Simulation summary

r2SCAN + T-matrix and Boltzmann transport gives a Zn substitutional on Mg ($\mathrm{Zn_{Mg}}$) in B1 magnesia (N$_{defect}$ = 1E+20 cm-3, zero defect charge) (remark: this method missed its lab check) a mean phonon-defect scattering rate τ⁻¹ at a frequency of 2 THz of 0.37 ns⁻¹, a mean phonon-defect scattering rate τ⁻¹ at a frequency of 3 THz of 3.2 ns⁻¹, a mean phonon-defect scattering rate τ⁻¹ at a frequency of 4 THz of 29 ns⁻¹, a mean phonon-defect scattering rate τ⁻¹ at a frequency of 6 THz of 110 ns⁻¹, a mean phonon-defect scattering rate τ⁻¹ at a frequency of 8 THz of 32 ns⁻¹ and a mean phonon-defect scattering rate τ⁻¹ at a frequency of 12 THz of 28 ns⁻¹.

rev-vdW-DF2 gives CHCHCHC adsorbed on the (110) facet of Al$_{3}$Ti with Al as the terminating layer a net QTAIM charge on the adsorbate of -2.87 e, a ΔΦ upon adsorption (1 adsorbate per 1.4 nm²) of -0.12 eV and an upper end of the adsorbate's harmonic vibrational spectrum of 3022 cm-1.